At the r²SCAN level, a neutral Rh vacancy in PdRhSe3 in R-3 (30-atom cell, from the pure elements) shows a formation energy of 1.64 eV.